First-principles data

Ti2CO (space group R3m) / r2SCAN+D3(BJ) / formation energy per atom: -2.0 eV per atom